First-principles data

* SnPtTeSSe$_2$, neutral Te vacancy in a sheet, supercell of 36 atoms: HSE06 hybrid DFT (remark: doubtful) ionization potential (IP) 5.46 eV
* monoclinic Bi$_2$Sb$_2$Se$_3$Te$_3$ (No. 8), (010) facet, 4.2 Å slab: DFT (PBEsol) (remark: doubtful: it includes the strain energy of another functional's geometry) E$_{surf}$ 0.34 J m-2
* AgCuSn (I4/mmm), (001) surface, 12.8 Å film: DFT (PBE) (remark: doubtful) DOS near E$_F$ (about ±0.2 eV) 0.355 states/eV per atom
* orthorhombic In$_2$SeS (No. 31): DFT (PBEsol) mean atomic volume 24.4 Å^3/atom
* tetragonal HfO$_2$ (No. 137), +1% biaxial strain in the (001) plane: HSE06@PBE calculated maximum bandgap in the neighbourhood of the Fermi energy 6.307 eV, calculated gap between the highest occupied and lowest unoccupied levels 6.307 eV [observed: unstrained HfO2 (monoclinic, P21/c): band gap = 5.8 eV]
* hexagonal MoNbS$_4$ (No. 187), neutral Nb vacancy, 24-atom simulation cell, -1.2% equibiaxial strain parallel to (0001): DFT (PBEsol) DOS near E$_F$ (about ±0.4 eV) 0.266 states/eV per atom
* monoclinic ZrTi$_3$Si$_3$Ge (No. 6), ε$_{biaxial}$ = +2.4%, strain plane (001) in the ordered-cell basis: revPBE DOS near E$_F$ (about ±0.4 eV) 0.452 states/eV per atom
* monoclinic Bi$_2$Sb$_2$SeTe$_5$ (No. 12): PET-MAD-S 1.6+D3(BJ) (machine-learned potential) Hill shear modulus 16.21 GPa, Hill Young's modulus E$_H$ 40.99 GPa, Poisson's ratio (Voigt–Reuss–Hill average) 0.264
* orthorhombic In$_2$AlP$_2$Sb (No. 44), (010) facet, 4.2 Å slab: DFT (PBE) calculated bandgap energy 0.93 eV
* hexagonal ZrMoN$_2$ (No. 187): DFT (PBEsol) DOS near E$_F$ (about ±0.2 eV) 0.529 states/eV per atom, Fermi-surface average of v$_F$ 2.598 10⁵ m/s
* tetragonal SrPbTi$_2$O$_6$ (No. 123): B3LYP calculated bandgap energy 3.62 eV [observed: Pb0.5Sr0.5TiO3 (alloy): optical gap = 3.55 eV (film)]
* cubic MgCd$_3$O$_4$ (No. 221): PBE+D3(BJ) (remark: doubtful: it includes the strain energy of another functional's geometry) enthalpy of formation -1.41 eV atom⁻¹
* TiMoN2 (P-3m1), neutral H interstitial, under +0.5% of biaxial strain in the (0001) plane, 36-atom cell: DFT (PBE) maximum host-atom displacement 0.085 Å
* tetragonal TaCo$_2$Al (No. 123), (110) facet, 5.9 Å slab: PET-OMAD-S (machine-learned potential) E$_{surf}$ 2.41 J m-2
* trigonal AlB$_2$P$_2$As (No. 156), (11$\bar{2}$0) facet, 5.2 Å slab: PET-OMAD-S (machine-learned potential) E$_{surf}$ 1.12 J m-2
* hexagonal VN (No. 186), (11$\bar{2}$0) facet, 5.9 Å slab: DFT (PBEsol) conduction band minimum below the vacuum level 4.49 eV